Q: What does PBE give for the PbSnTe3(11-20) surface [R3m] (film thickness 8.7 Å)?
A: The surface formation energy is 0.15 J m⁻².

Q: What does SevenNet-l3i5 (machine-learned potential) give for the Cd5S2SeTe2(11-20) surface [R3m] (film thickness 4.3 Å)?
A: The surface formation energy is 0.17 J m⁻².

Q: What does PBE give for the (100) surface of Ti3Ta2NbC6 [C2/m] (4.7 Å film)?
A: The surface formation energy is 3.62 J m⁻².

Q: What does PET-OMAD-S (machine-learned potential) give for the GaAl3N4(11-20) surface [P3m1] (film thickness 7.8 Å)?
A: The surface formation energy is 2.22 J m⁻².

Task: estimate the PBEsol result for the TiTaRu2(110) surface [P4/mmm] (film thickness 6.5 Å).
Answer: surface formation energy 2.62 J m⁻²

Q: What does SevenNet-l3i5 (machine-learned potential) give for the (100) surface of NbWCr2N2 [P4/nmm] (9.0 Å film)?
A: The surface formation energy is 2.49 J m⁻².

Q: What does r2SCAN+SOC give for the LaAgAl3(100) surface [I4mm] (film thickness 8.7 Å) (remark: doubtful: it includes the strain energy of another functional's geometry)?
A: The surface formation energy is 1.23 J m⁻².

Q: What does PET-MAD-S 1.6 (machine-learned potential) give for the (010) surface of In2GaAlP4 [Cm] (8.0 Å film)?
A: The surface formation energy is 0.79 J m⁻².

Q: What does PET-OMAD-S (machine-learned potential) give for the NiAs-type SnCu(10-10) surface (film thickness 3.6 Å)?
A: The surface formation energy is 0.79 J m⁻².

Task: estimate the PET-OMAD-S (machine-learned potential) result for the TiMoN2(10-10) surface [P-3m1] (film thickness 4.9 Å).
Answer: surface formation energy 1.79 J m⁻²

Q: What does CHGNet 0.3.0 (machine-learned potential) give for the Mn2CoNi(110) surface [P4/mmm] (film thickness 6.1 Å)?
A: The surface formation energy is 1.29 J m⁻².

Task: estimate the PBE result for the L12 PdNi3(111) surface (film thickness 6.3 Å).
Answer: surface formation energy 1.69 J m⁻²

Task: estimate the LDA result for the MoWSi4(100) surface [Cmmm] (film thickness 9.0 Å) (remark: doubtful: it includes the strain energy of another functional's geometry).
Answer: surface formation energy 2.54 J m⁻²

Task: estimate the PBE+D3(BJ) result for the (100) surface of GeSiN2O [P21] (19.2 Å film) (remark: doubtful: it includes the strain energy of another functional's geometry).
Answer: surface formation energy 1.83 J m⁻²

Q: What does PBEsol give for the Y2HfGeO7(010) surface [Cm] (film thickness 13.9 Å)?
A: The surface formation energy is 1.25 J m⁻².

Task: estimate the BLYP result for the W3Ag(111) surface [Pm-3m] (film thickness 9.2 Å) (remark: doubtful: it includes the strain energy of another functional's geometry).
Answer: surface formation energy 1.78 J m⁻²